{"compound": "FeCuSr2O3S", "space_group": "P4/nmm, #129", "system": "(100) face, thickness t = 3.8 Å", "method": "r2SCAN", "workfunction [eV]": 3.41}
{"compound": "BiSnAu3In4", "space_group": "P3m1, #156", "system": "Ga_In (site 4 of 4), substitution level 1/16", "method": "r2SCAN", "average DOS within approximately ±0.4 eV of the Fermi level [states/eV per atom]": 0.340}
{"compound": "Al6Ni5Pt", "space_group": "Cmmm, #65", "system": "(010) face, thickness t = 6.2 Å", "method": "HSE06", "average DOS within approximately ±0.2 eV of the Fermi level [states/eV per atom]": 0.317}
{"compound": "AlFe2", "space_group": "P-3m1, #164", "system": "(0001) face, thickness t = 5.1 Å", "method": "PBEsol", "average distance from each atom to its closest neighbor [Å]": 2.293, "slab thickness between the outermost nuclei [Å]": 3.273, "minimum distance between any two atoms [Å]": 2.279}
{"compound": "Ag2AsSe3", "space_group": "Imm2, #44", "system": "(010) face, thickness t = 18.0 Å", "method": "HSE06", "remark": "doubtful", "workfunction [eV]": 5.56}
{"compound": "Zn2ScAs2", "space_group": "P-3m1", "method": "PBEsol", "calculated bandgap [eV]": 0.00}
{"compound": "ordered Hf0.5Ti0.5Pd2", "space_group": "Cmmm, #65", "method": "BEEF-vdW", "average volume per atom [Å³ per atom]": 16.7}
{"compound": "HfSe", "space_group": "I41md, #109", "system": "(100) face, thickness t = 10.6 Å", "method": "LDA", "conduction band minimum below the vacuum level [eV]": 4.32}